| Crystal | System | Theory | Remark | Result |
|---|---|---|---|---|
| solid Ni(C6H14NO)2 (C6H14NO has SMILES CN(C)C(C)(C)C[O-]) | molecular solid, Pbca (No. 61), 4 formula units per unit cell | PBE0-D4//rev-vdW-DF2 | the same calculation in rev-vdW-DF2 missed its lab check on differences between like compounds | vibrationless sublimation energy Δ_subE at 0 K 109.9 kJ mol⁻¹; ΔH_sub(298 K) 105.0 kJ mol⁻¹; van der Waals (D4) contribution to the static-lattice sublimation energy 115.6 kJ mol⁻¹ |
| solid Ho(C5H5)3 | molecules joined by long bonds, space group P21/c, 8 formula units per primitive cell | rev-vdW-DF2 | this method missed its lab check on differences between like compounds; this functional's sublimation energies depend on the pseudopotentials | vibrationless sublimation energy Δ_subE at 0 K 132.9 kJ mol⁻¹; sublimation enthalpy at 298 K, estimated as the static lattice energy magnitude minus 2RT 128.0 kJ mol⁻¹; E(unrelaxed isolated molecule) − E(crystal per molecule) 160.0 kJ mol⁻¹; molecular relaxation energy (gas-phase minimum minus isolated molecule at its crystal geometry) -27.1 kJ mol⁻¹ |
| solid Si5H8Cl4 (SMILES Cl[SiH2][Si]([SiH2]Cl)([SiH2]Cl)[SiH2]Cl) | molecular crystal, space group I-4, 1 formula unit per primitive cell | rev-vdW-DF2 | this method missed its lab check on differences between like compounds; this functional's sublimation energies depend on the pseudopotentials | vibrationless sublimation energy Δ_subE at 0 K 122.0 kJ mol⁻¹; ΔH_sub(298 K) 115.6 kJ mol⁻¹; E(unrelaxed isolated molecule) − E(crystal per molecule) 139.7 kJ mol⁻¹; molecular relaxation energy (gas-phase minimum minus isolated molecule at its crystal geometry) -17.8 kJ mol⁻¹ |
| reaction 2 AlCl3(s) = Al2Cl6(g) | layered C2/m structure, 2 f.u. per primitive cell | r²SCAN+rVV10//rev-vdW-DF2 | the same calculation in rev-vdW-DF2 missed its lab check on differences between like compounds | vibrationless sublimation energy Δ_subE at 0 K 134.1 kJ mol⁻¹; ΔH_sub(298 K) 130.3 kJ mol⁻¹ |
| solid Al(C7H11N2)(Me)2 (C7H11N2 has SMILES CN(C)Cc1ccc[n-]1) | 4 formula units per primitive cell of the P21/c molecular crystal | PBE0-D4//rev-vdW-DF2 | the same calculation in rev-vdW-DF2 missed its lab check on differences between like compounds | vibrationless sublimation energy Δ_subE at 0 K 90.7 kJ mol⁻¹; sublimation enthalpy at 298 K, estimated as the static lattice energy magnitude minus 2RT 85.7 kJ mol⁻¹; van der Waals (D4) contribution to the static-lattice sublimation energy 81.4 kJ mol⁻¹ |
| sublimation Ti2(C6H12O2)2(dmae)4(s) → Ti2(C6H12O2)2(dmae)4(g) (C6H12O2 has SMILES CC(C)([O-])C(C)(C)[O-]) | molecular solid, space group: P-1, formula units per primitive cell: 1 | r²SCAN-D4//rev-vdW-DF2 | the same calculation in rev-vdW-DF2 missed its lab check on differences between like compounds | vibrationless sublimation energy Δ_subE at 0 K 157.0 kJ mol⁻¹; sublimation enthalpy at 298 K, estimated as the static lattice energy magnitude minus 2RT 152.0 kJ mol⁻¹; van der Waals (D4) contribution to the static-lattice sublimation energy 113.2 kJ mol⁻¹ |
| solid Ti(C11H19O4)2(NMe2)2 (C11H19O4 has SMILES CC(C)(C)OC(=O)C=C([O-])OC(C)(C)C) | molecular crystal, space group P-1, 4 formula units per primitive cell | r²SCAN-D4//rev-vdW-DF2 | the same calculation in rev-vdW-DF2 missed its lab check on differences between like compounds | vibrationless sublimation energy Δ_subE at 0 K 121.6 kJ mol⁻¹; sublimation enthalpy at 298 K, estimated as the static lattice energy magnitude minus 2RT 116.6 kJ mol⁻¹; van der Waals (D4) contribution to the static-lattice sublimation energy 92.3 kJ mol⁻¹ |
| solid Ga(C5H10NOS)(Et)2 (C5H10NOS has SMILES CCN(CC)C(=O)[S-]) | molecular crystal, P21/c symmetry, primitive-cell Z = 4, hypothetical structure with the In analogue as template | rev-vdW-DF2 | this method missed its lab check on differences between like compounds; this functional's sublimation energies depend on the pseudopotentials | vibrationless sublimation energy Δ_subE at 0 K 104.7 kJ mol⁻¹; sublimation enthalpy at 298 K, estimated as the static lattice energy magnitude minus 2RT 99.7 kJ mol⁻¹; E(unrelaxed isolated molecule) − E(crystal per molecule) 200.1 kJ mol⁻¹; molecular relaxation energy (gas-phase minimum minus isolated molecule at its crystal geometry) -95.4 kJ mol⁻¹ |
| solid Ti(C12H24N3)2Cl2 (C12H24N3 has SMILES CC(C)N=C([N-]C(C)C)N1CCCCC1) | 2 formula units per primitive cell of the P-1 molecular crystal | r²SCAN+rVV10//rev-vdW-DF2 | the same calculation in rev-vdW-DF2 missed its lab check on differences between like compounds | vibrationless sublimation energy Δ_subE at 0 K 184.6 kJ mol⁻¹; sublimation enthalpy at 298 K, estimated as the static lattice energy magnitude minus 2RT 179.6 kJ mol⁻¹ |
| solid Sn(StBu)4 | 2 formula units per primitive cell of the P-421c molecular crystal | PBE0-D4//rev-vdW-DF2 | the same calculation in rev-vdW-DF2 missed its lab check on differences between like compounds | vibrationless sublimation energy Δ_subE at 0 K 118.3 kJ mol⁻¹; ΔH_sub(298 K) 114.8 kJ mol⁻¹; van der Waals (D4) contribution to the static-lattice sublimation energy 135.0 kJ mol⁻¹ |
| sublimation Ga2(C4H7O3)2(Me)4(s) → Ga2(C4H7O3)2(Me)4(g) (C4H7O3 has SMILES COC(=O)C(C)[O-]) | 2 formula units per primitive cell of the P21/c molecular crystal | r²SCAN+rVV10//rev-vdW-DF2 | the same calculation in rev-vdW-DF2 missed its lab check on differences between like compounds | vibrationless sublimation energy Δ_subE at 0 K 150.2 kJ mol⁻¹; ΔH_sub(298 K) 143.5 kJ mol⁻¹ |
| solid Ta(C8H5F3NO)(OiPr)4 (C8H5F3NO has SMILES [O-]C(=Cc1ccccn1)C(F)(F)F) | molecular crystal, space group P21/c, 4 formula units per primitive cell, hypothetical packing copied from the Nb analogue | PBE0-D4//rev-vdW-DF2 | the same calculation in rev-vdW-DF2 missed its lab check on differences between like compounds | vibrationless sublimation energy Δ_subE at 0 K 120.5 kJ mol⁻¹; sublimation enthalpy at 298 K, estimated as the static lattice energy magnitude minus 2RT 115.6 kJ mol⁻¹; van der Waals (D4) contribution to the static-lattice sublimation energy 124.1 kJ mol⁻¹ |
| solid Ru(C9H15O2)3 (C9H15O2 has SMILES CCCCC(C(C)=O)=C(C)[O-]) | molecular crystal, P-1 symmetry, primitive-cell Z = 2, hypothetical structure with the Co analogue as template | r²SCAN-D4//rev-vdW-DF2 | the same calculation in rev-vdW-DF2 missed its lab check on differences between like compounds | vibrationless sublimation energy Δ_subE at 0 K 184.4 kJ mol⁻¹; sublimation enthalpy at 298 K, estimated as the static lattice energy magnitude minus 2RT 179.4 kJ mol⁻¹; van der Waals (D4) contribution to the static-lattice sublimation energy 114.7 kJ mol⁻¹ |
| solid Ru(C9H12)(C10H8) (C9H12 has SMILES C1=CC2CC=CC(C1)C2, C10H8 has SMILES c1ccc2ccccc2c1) | 2 formula units per primitive cell of the P-1 molecular crystal | r²SCAN-D4//rev-vdW-DF2 | the same calculation in rev-vdW-DF2 missed its lab check on differences between like compounds | vibrationless sublimation energy Δ_subE at 0 K 111.5 kJ mol⁻¹; ΔH_sub(298 K) 106.6 kJ mol⁻¹; van der Waals (D4) contribution to the static-lattice sublimation energy 77.1 kJ mol⁻¹ |
| sublimation of HfI4 | crystallizing as chains in C2/c, with Z = 4 for the primitive cell | r²SCAN+rVV10//rev-vdW-DF2 | the same calculation in rev-vdW-DF2 missed its lab check on differences between like compounds | vibrationless sublimation energy Δ_subE at 0 K 112.0 kJ mol⁻¹; ΔH_sub(298 K) 107.1 kJ mol⁻¹ |
| solid Mo(C5H4tBu)2O | 2 formula units per primitive cell of the C2/c molecular crystal | rev-vdW-DF2 | this method missed its lab check on differences between like compounds; this functional's sublimation energies depend on the pseudopotentials | vibrationless sublimation energy Δ_subE at 0 K 125.1 kJ mol⁻¹; sublimation enthalpy at 298 K, estimated as the static lattice energy magnitude minus 2RT 120.2 kJ mol⁻¹; E(unrelaxed isolated molecule) − E(crystal per molecule) 131.9 kJ mol⁻¹; molecular relaxation energy (gas-phase minimum minus isolated molecule at its crystal geometry) -6.8 kJ mol⁻¹ |